Simulation summary

Formula, Space group, Case, Method, Remark, Result, expt.
monoclinic ZrPtS2Se2, "Pm, no. 6", -, revTPSS, doubtful: it includes the strain energy of another functional's geometry, energy of mixing from PtSSe and ZrSSe in the P3m1 structure 51.82 meV/atom, -
CaZnAl, F-43m, -, DFT (PBEsol), -, volume 23.1 Å³ per atom, -
trigonal LaPtBiO6, "P312, no. 149", -, DFT (PBEsol), -, bulk modulus 132 GPa, -
monoclinic Si7C, "Pm, no. 6", -, DFT-LDA, -, density of states within about 0.2 eV of the Fermi level 0.082 states/eV per atom, -
hexagonal CaRh3Sn2, "P6mm, no. 183", -, DFT (r2SCAN), doubtful, density of states within about 0.2 eV of the Fermi level 0.443 states/eV per atom, -
cubic CaRhCu4, "F-43m, no. 216", -, hybrid DFT (HSE06), -, theoretical band gap 0.00 eV, -
Ni5Ag3, Cmmm, on the lattice of Pd5Ag3, DFT (r2SCAN), without LO-TO splitting, top optical phonon 163 cm⁻¹, -
rhombohedral Sr2AsI, "R-3m, no. 166", uniaxial [1-100] strain of +1.5%, hybrid DFT (HSE06), -, theoretical band gap 2.20 eV, -
Hf5Pt3, P-4m2, -, hybrid DFT (HSE06), -, density of states within about 0.2 eV of the Fermi level 0.526 states/eV per atom, -
tetragonal InLa2Zn3Al4, "P-4m2, no. 115", -, PET-MAD-S 1.6 (machine-learned potential), -, shear modulus (Hill average) 42.07 GPa; Young's modulus (Hill average) 106.3 GPa; elastic constant C11 129.5 GPa; elastic constant C12 31.70 GPa; elastic constant C13 60.30 GPa; elastic constant C33 111.8 GPa, -
In2AsSb, Pmn21, -, PET-MAD-S 1.6 (machine-learned potential), -, mean lattice thermal conductivity at 300 K 10.79 W/(m K); mean lattice thermal conductivity at 300 K with a single isotope of each element 10.82 W/(m K), -
rhombohedral Ca3Ta2O8, "R-3m, no. 166", -, hybrid DFT (HSE06), -, theoretical band gap 5.70 eV, -
Hf3Ru6InGa2, Immm, -, DFT (PBEsol), -, bulk modulus 212 GPa, -
orthorhombic sulfur, "Cmcm, no. 63", at 4 gigapascals, r2SCAN+D3(BJ), -, theoretical band gap 0.84 eV, S (Fddd) at ambient pressure: band gap = 2.5 eV
tetragonal HfCuSn, "P4/nmm, no. 129", -, DFT (PBEsol), -, "resistivity times mean free path, ρλ (in the basal plane) 15.35 10⁻¹⁶ Ω m²; resistivity times mean free path, ρλ (along c) 15.89 10⁻¹⁶ Ω m²; Poisson's ratio (Hill average) 0.344; longitudinal speed of sound in a polycrystal 4.147 km/s; transverse speed of sound in a polycrystal 2.022 km/s; elastic Debye temperature 257.0 K", -
Sr2CdMoO6, I4/m, -, DFT (PBEsol), -, lowest optical phonon at the zone centre (negative if imaginary) -88.06 cm⁻¹; mean electronic relative permittivity 5.255; long-wavelength refractive index (mean over directions) 2.292; birefringence (extraordinary less ordinary index) -0.001, -